DFT results

interstitial H in amorphous InGaZnO4 of low density (4.75 g/cm³), mean over 3 sites with 1 In + 1 Ga + 1 Zn around the hydroxyl's O / HSE06 (remark: a learned potential made the glass; not checked against measurements) / E$_m$,min for one proton hop to another O, q = +1: 0.73 eV